First-principles data

HSE06 on r2SCAN+rVV10 geometries gives Hf0.5Zr0.5O2 in the antipolar Pbca structure, dual-substituted on the cation sublattice with 12.5% Sc and 6.25% W (stress-free, one quasi-random Hf13Zr13Sc4W2O64 cell) (remark: not checked against measurements) a shift of the highest occupied level from its position in the polar Pca2_1 phase, using anion alignment of -0.10 eV and a lowest unoccupied level relative to that of the polar Pca21 phase, aligned at the anions of -0.12 eV.
DD-PBE0 on HSE06 geometries gives the magnesium–titanium complex (Mg_Al–Ti_Al) in wurtzite aluminium nitride [P63mc, No. 186] (charge -1, spin 1/2, about Cs symmetry, nucleus: Al with 4 N at 1.85 to 1.90 Å, 3.18 Å from the atom with the most spin, mean of 2 alike) a ²⁷Al CQ of 2.26 MHz and a spin density integrated over the atom's Voronoi cell of 0.005 electrons.
rev-vdW-DF2//r2SCAN+rVV10 gives a neutral S atom on Sb's site in bare GaSb(110) (1.58 nm² cell) (remark: r2SCAN+rVV10 missed its lab check; may include the trapping of the dopant's carrier) a surface segregation energy referenced to layer 6, negative if favored of -0.59 eV, a 6th-to-2nd-layer segregation energy, negative when segregation is favoured of -0.24 eV, a segregation energy from the sixth atomic layer to the third atomic layer, negative if favourable of 0.01 eV and a layer-6-to-layer-4 segregation energy, negative values favour segregation of -0.09 eV.
r²SCAN gives Ag diffusion along the coincidence interface between Ir (111) and the O-terminated (0001) face of α-quartz SiO2 (matched at 13:4 surface cells, rotated by 13.9°, SiO2 strained by -0.4% and -0.4%) (remark: this method missed its lab check; an idealized interface) an activation energy for migration of the Ag–vacancy pair on Ir sites along [-101] of 2.95 eV, an activation energy for migration of the Ag–vacancy pair on Ir sites along [1-21] of 2.95 eV, a silver interstitial or interstitialcy migration barrier in the [-101] direction of 1.18 eV and a silver interstitial or interstitialcy migration barrier in the [1-21] direction of 1.18 eV.
HSE gives a strontium substitutional on boron (Sr_B) in zinc-blende boron monoarsenide (remark: not checked against measurements) an E(0/-1) - E_VBM of 0.92 eV and an E_CBM - E(0/-1) of 0.91 eV.
r²SCAN gives ordered Li-for-Mo substitution (1 per 16 Mo sites) in molybdenum [Im-3m, No. 229] (neutral Mo15Li cell of symmetry Pm-3m, in tension along [100], other stresses relaxed) a strain energy at 1% tensile strain of 1.7 meV per atom, a strain energy at 2.5% tensile strain of 10.1 meV per atom, a strain energy at 5% tensile strain of 38.1 meV per atom, a strain energy at 7.5% tensile strain of 79.7 meV per atom, a strain energy at 10% tensile strain of 131.7 meV per atom and a strain energy at 12.5% tensile strain of 190.4 meV per atom.
RPBE//rev-vdW-DF2 predicts that CH3CH(CH3)OH adsorbed on Ru(0001) precovered with 1.3 dmpd per nm² (1.59 nm² cell, dmpd: 2,4-dimethylpentadienyl) (remark: the same calculation in rev-vdW-DF2 missed its lab check on clean surfaces) has a ΔE_ads (negative for stable adsorption) of 0.16 eV.
r2SCAN+rVV10 gives the etch step (*Si)GeF3 + HF(g) + H2O(g) → *SiH + GeF4(g) + H2O(g) (HF breaking the last Ge-Si back bond, with H2O as the proton's relay; once the site has reacted with 2 HF) on Si0.5Ge0.5(100)-(2×1), with one H on each dimer atom (at the Ge that starts bonded to F at 1.73, F at 1.75, F at 1.75 and Si at 2.39 Å, whose 2.39 Å bond breaks, 1.22 nm² cell) (remark: its k-points omit Γ, so the gap may be too wide; may include the relief of strain in an etched pit; one random arrangement of the alloy) an E_HOMO − E_vac of the slab (after the step, any gaseous product desorbed) of -5.09 eV and a vacuum-referenced energy of the slab's lowest unoccupied state after reaction and desorption of any volatile product of -3.26 eV.
LAK on r2SCAN geometries gives a Ga atom (bonded to 4 O; to 5 O without the defect; 2.13 Å from the defect) at an O vacancy holding two H (charge +2; as one H on metal and a hydroxyl; the missing O was bonded to 3 Ga; nearest metals Ga at 1.8 Å, Ga at 2.1 Å, Ga at 2.1 Å, Ga at 3.1 Å and Ga at 3.6 Å) in a-In-Ga-O (cation ratio In:Ga = 1:5) (remark: such values missed their lab check; a learned potential made the glass) a quadrupole interaction constant C_Q of the ⁷¹Ga nucleus of 38.2 MHz.
rev-vdW-DF2//r2SCAN+rVV10 predicts that the etch step (*Si)2(*SiH)SiI + I2(g) → (*Si)(*SiH)SiI2 + *SiI (I2 breaking the Si-Si back bond) on Si(100)-(2×1), with one H on each dimer atom (1.18 nm² cell) (remark: not checked against measurements) has a pre-reaction adsorption energy (negative = favorable) of -0.46 eV and a reaction energy from separated reactants to product of 0.36 eV.
HISS gives an iron interstitial (Fe_i) in wurtzite gallium(III) nitride (net spin 4 μB at charge +2 and 3 μB at charge +1) (remark: such values missed their lab check) a luminescence band width at 0 K for capture of an electron by the defect with charge +2 of 0.44 eV and an emission bandwidth at 0 K for hole capture by a center of charge +1 of 0.41 eV.
rev-vdW-DF2//r2SCAN+rVV10 predicts that the reaction Pb(py)* + pyridine(g) → Pb(py)2* (py = pyridine) at a top Pb atom (originally bonded to 7 F) on β-PbF2(111) (1.35 nm² cell) (remark: not checked against measurements; a state may be metastable; crowded by its periodic images) has a ligand-uptake reaction energy of -0.16 eV.
one-shot HSE06 on r2SCAN+rVV10 orbitals and geometries predicts that a freestanding rutile-type TiO2 (P42/mnm) nanosheet with (001) faces and a thickness of 10 cation layers (2×2 cell, with 3 × (O added as a peroxide) on each face per 84 Å² cell) (remark: this method missed its lab check; the k-mesh can miss a band edge) has an E_vac − E_VBM(bulk) averaged over both surfaces of 7.74 eV.
r2SCAN+rVV10 predicts that the ligand transfer F* + SiCl3(CH3) → Cl* + SiFCl2(CH3), which hands Cl to a top Zr atom (originally bonded to 6 F) on β-phase ZrF4(-111) (1.80 nm² cell) has a zero-point energy correction to the activation barrier, relative to the adsorbed state of 0.00 eV, a zero-point energy correction to the transition-state energy, relative to the separated reactants of 0.03 eV, a zero-point correction to the adsorption energy before reaction of 0.03 eV and a difference in zero-point vibrational energy between the separated products and the separated reactants of 0.01 eV.
DD-PBE0 on HSE06 geometries predicts that a nickel substitutional on hafnium (Ni_Hf) in zircon-type hafnium orthosilicate (charge -1, spin 3/2, about Cs symmetry, nucleus: O with 1 Si at 1.62 Å and 1 Hf at 2.09 Å, 2.35 Å from the atom with the most spin) has a ¹⁷O hyperfine coupling (Axx + Ayy + Azz)/3 of -12.3 MHz, an anisotropic ¹⁷O hyperfine coupling constant b (A∥ = a + 2b) of -6.13 MHz, a ¹⁷O quadrupolar coupling constant CQ of 3.39 MHz and a spin density integrated over the atom's Voronoi cell of 0.097 electrons.
harmonic transition-state theory on rev-vdW-DF2 gives the decomposition of AlH(CH3)2* to AlH(CH3)* + CH3* on F-covered Al/Rh-terminated RhAl(110) at 11.9 F/nm² (1.01 nm² cell) (remark: this method missed its lab check on clean surfaces' barriers; the surface itself rearranges; an adsorbed state may be short-lived; it may split as it lands; the layer has a lower arrangement that the search missed; may include a further rebuilding of the surface; may be too fast, as any rise to the separated fragments isn't counted) a log10 of the forward rate constant in s⁻¹ at 200 °C of 10.8, a log10 of the forward rate constant in s⁻¹ at 300 °C of 11.2 and a log10 of the forward rate constant in s⁻¹ at 400 °C of 11.5.
r²SCAN gives an O vacancy near the interface of nitrided SiO2 on Si0.75Ge0.25(110) strained to Si (0.6 Å into the amorphous SiO2 from interface 1, at a site bonded to 2 Si) (remark: one site in one model; shallow levels aren't counted) a stable charge state across the Si0.75Ge0.25 band gap of 0.00 e.
HSE predicts that a germanium vacancy (V_Ge) in the vicinity of the Ge(001)-GeO2 interface (0.9 Å into the Ge from interface 1, at a site bonded to 2 Ge + 2 O) (remark: one site in one model) has an integrated spin density in charge state -2 of 0.00 Bohr magnetons and a shortest O-Ge distance across the vacancy in charge state -2 of 1.78 Å.
HSE predicts that an iridium substitutional on gallium (Ir_Ga) in cubic gallium(III) antimonide has a lowest value of q among the stable charge states of -1 e.
PW6B95-D3(BJ)//ωB97X-D3(BJ) gives the formation of Sn(GeH2Cl)Cl from SnCl2 and GeH2 via gas-phase insertion (remark: the bond is only partly broken in the product) an enthalpy of reaction at 298 K of -141.8 kJ mol⁻¹.
GGA-PBEsol gives the band of the bend of OH bonded to two Hf (mixed with the Hf-O stretch of OH bonded to two Hf; the 4th highest in wavenumber of 4 such; one mode per cell) at the reacting site after the step O-HfCl3* + H2O → O-HfCl2(OH)* + HCl (earlier: HfCl4 binds at O-H and loses Cl as HCl) on hydroxylated (-111) face of monoclinic-phase HfO2 with singly coordinated OH at 2.3 nm⁻² and bridging OH at 2.3 nm⁻² (1.3 nm² cell) (remark: not checked against measurements; the product may have lower forms; rough, from few k-points) an infrared intensity per cell, sum of the two in-plane polarizations of 120 km/mol.
binary-encounter-Bethe (BEB) theory on G0W0 levels//ωB97X-D3(BJ) predicts that gaseous PtO(OH)2 (name: dihydroxooxoplatinum) (remark: not checked against measurements) has a total electron impact ionisation cross-section at 70 eV of 11.3 Å², a total electron impact ionisation cross-section at 100 eV of 11.5 Å², a total electron impact ionisation cross-section at 200 eV of 9.76 Å², a total electron impact ionisation cross-section at 500 eV of 6.09 Å² and a total electron impact ionisation cross-section at 1000 eV of 3.78 Å².
r²SCAN gives Li on Zn's site next to a vacancy of Se in zinc-blende ZnSe [F-43m] (charge +1) (remark: such values missed their lab check, which had only other elements) a ΔEB(Se 3d) relative to the perfect crystal (initial state, mean of 3 atoms 3.0 Å from the defect centre) of -0.21 eV, a ΔEB(Zn 2p) relative to the perfect crystal (initial state, mean of 3 atoms 3.7 Å from the defect centre) of 0.90 eV, a ΔEB(Zn 2p) relative to the perfect crystal (initial state, mean of 6 atoms 4.2 Å from the defect centre) of 0.19 eV, a ΔEB(Se 3d) relative to the perfect crystal (initial state, mean of 2 atoms 4.2 Å from the defect centre) of 0.47 eV, a ΔEB(Zn 2p) relative to the perfect crystal (initial state, mean of 3 atoms 4.9 Å from the defect centre) of 0.07 eV and a ΔEB(Se 3d) relative to the perfect crystal (initial state, mean of 3 atoms 5.2 Å from the defect centre) of 0.55 eV.
r²SCAN gives a Ga atom (with a share of the trapped electrons; neighbours O at 1.88, 1.92 and 1.93 Å; nearest metal Ga at 2.78 Å; 1.42 Å from the defect) at an O vacancy (charge 0; the missing O was bonded to 3 Ga; nearest metals Ga at 1.4 Å, Ga at 1.7 Å, Ga at 2.5 Å, Ga at 3.3 Å and Ga at 3.4 Å) in amorphous Ga2O3 (remark: a learned potential made the glass) an increase in s-electron count within the atomic sphere relative to the same atom without the defect of 0.10.
LAK on r2SCAN geometries gives a Zn atom (bonded to 4 O; 3.40 Å from the defect) at an O vacancy (charge +2; the missing O was bonded to 4 Zn; nearest metals Zn at 2.1 Å, Zn at 2.4 Å, Zn at 2.6 Å, Zn at 3.0 Å and Ga at 3.2 Å) in a-Ga-Zn-O (cation ratio Ga:Zn = 1:5) (remark: such values missed their lab check; a learned potential made the glass; includes a lasting rearrangement of the glass) a C_Q (e²qQ/h) of ⁶⁷Zn of 30.1 MHz.
harmonic transition-state theory on optB88-vdW//rev-vdW-DF2 gives the reaction Hf(NH)F2* → HfF2* + NH* on Hf/N-terminated HfN(100) (remark: the same calculation in rev-vdW-DF2 missed its lab check on barriers) a log10 of the forward rate constant in s⁻¹ at 200 °C of -8.0, a log10 of the forward rate constant in s⁻¹ at 300 °C of -4.4, a log10 of the forward rate constant in s⁻¹ at 400 °C of -1.8 and a log10 of the reverse reaction rate per site in s⁻¹ at unit coverages and 300 °C of 7.5.
GGA-PBEsol predicts that a foreign Al atom on the (111) crystal face of metallic rhodium [Fm-3m, No. 225] (unreconstructed, with the B step (close-packed, with a triangular microfacet), on the vicinal (332) surface with terraces 12.3 Å wide, one Al per 8.0 Å of step) (remark: the same calculation in r2SCAN+rVV10 missed its lab check) has an E_terrace − E_step (total energies at the most stable site of each kind, positive if the step is preferred) of 0.21 eV, a change in step line energy upon Al segregation from the terrace to the step edge of -26 meV/Å, a dilute-limit Boltzmann estimate of log10(best step site occupancy/best terrace site occupancy) at 25 °C of 3.5, a dilute-limit Boltzmann estimate of log10(best step site occupancy/best terrace site occupancy) at 200 °C of 2.2 and a dilute-limit Boltzmann estimate of log10(best step site occupancy/best terrace site occupancy) at 400 °C of 1.6.
RPBE//rev-vdW-DF2 predicts that the dissociation of adsorbed SiCl4 into adsorbed SiCl3 and Cl on the Br-covered, Si-terminated Mo3Si(110) surface (7.4 Br nm⁻²) (1.35 nm² cell) (remark: the saddle has no imaginary mode on a rigid slab; the layer rearranges into a higher form than its reference, and a lower one may exist; a lower path may have been missed; the reactant is unbound in this method, so this means little) has a transition-state energy relative to the adsorbed reactant of 3.77 eV.
LAK on r2SCAN geometries predicts that an O atom (bonded to 1 Ga and 2 Zn; 3.96 Å from the defect) at interstitial H (charge -1; as a hydroxyl; nearest metals Zn at 2.2 Å, Zn at 2.4 Å, Zn at 2.4 Å, Zn at 2.5 Å and Zn at 2.6 Å) in a-Ga-Zn-O (cation ratio Ga:Zn = 1:2) (remark: such values missed their lab check; a learned potential made the glass; metals trap two of the electrons, and in HSE06 such forms are almost never as stable as charge +1; includes a lasting rearrangement of the glass) has a ¹⁷O quadrupole coupling constant (C_Q) of 3.89 MHz.
r²SCAN predicts that vacancy-compensated Al-doped Pca2₁ Hf0.25Zr0.75O2, Al on 6.25% of cation sites and vacancies on 1.56% of O sites (stress-free, one quasi-random Zr23Hf7Al2O63 cell, single domain, axis 1 the long one and 3 along the polarization as counted from fluorite) (remark: not checked against measurements; functionals disagree widely) has a piezoelectric stress constant e33 of -1.10 C/m².
r2SCAN on HSE06 geometries gives the carbon–vacancy complex (C_B–V_B) in h-boron nitride (at the measured lattice, charge 0, spin 1, about Cs symmetry, nucleus: N with 2 B at 1.40 Å, with the most spin) (remark: not fully relaxed) a ¹⁴N nuclear quadrupole coupling constant of 3.86 MHz and a spin density integrated over the atom's Voronoi cell of 0.783 electrons.
r²SCAN gives the F-43m phase of AlSb with C-for-Sb substitution at 6.25% of the Sb positions (doping level 1.1×10²¹ cm⁻³) (periodic array of neutral dopants, at the undoped r2SCAN+rVV10 lattice, no spin-orbit coupling) (remark: not checked against measurements) a ΔE_VBM (doped minus undoped, host cores aligned) of 0.097 eV, a valence-band-edge spectral weight after doping of 91 %, a C-projected weight of the valence-band edge of 1.8 %, a conduction-band shift ΔEc relative to the undoped crystal, aligned at the host cores of -0.021 eV, a conduction-band-edge spectral weight after doping of 83 % and an atom-projected weight of C at the conduction band edge EC of 4.3 %.